Task: estimate the HSE result for VNi$_5$ [Cmmm].
Answer: E$_f$ 0.01 eV per atom

Q: What does r2SCAN+rVV10 give for RbRhF6 [R-3m]?
A: The E$_f$ is -2.10 eV per atom.

Q: What does r²SCAN give for Sr$_2$Sn$_4$Sb$_3$As [Cm]?
A: The E$_f$ is -0.52 eV per atom.

Task: estimate the HSE result for B2O4Zn [C2/c].
Answer: E$_f$ -2.22 eV per atom

Task: estimate the HSE result for CaSnF$_6$ [Fm$\bar{3}$m].
Answer: E$_f$ -3.21 eV per atom

Task: estimate the GGA-PBEsol result for Mg2Sc3TiC2Sn2 [Fmmm].
Answer: E$_f$ -0.57 eV per atom

Q: What does RPA@r2SCAN give for ZrTe [P$\bar{6}$m2]?
A: The E$_f$ is -1.06 eV per atom.

Task: estimate the r²SCAN result for ZrSi [F-43m].
Answer: E$_f$ 0.34 eV per atom
As measured, ZrSi (phase not stated) has a formation enthalpy of -154.9 kJ/mol.